Simulation summary

crystal & symmetry & case & method & result \\
\hline
Co5Pd & P4/mmm & +3% biaxial strain in the (110) plane & EAM (force field) & strain-induced change in total energy 9.133 meV per atom; mean in-plane stress (negative in compression) 3.694 GPa \\
Pd$_{2}$PTe$_{3}$ & P$\bar{3}$m1, No. 164 & - & MACE-MPA-0 (machine-learned potential) & compression modulus 32 GPa \\
SnLa$_{2}$Br$_{2}$ & P$\bar{3}$m1, No. 164 & - & HSE12s & calculated energy band gap 0.31 eV \\
CdSn$_{3}$S$_{4}$ & P$\bar{4}$3m, No. 215 & - & HSE & calculated energy band gap 0.73 eV \\